DFT results

Within PBEsol, Si: silicon with 1 C and 4 O added, structure 8b2567 is found to have an energy from the start of -3.73 eV.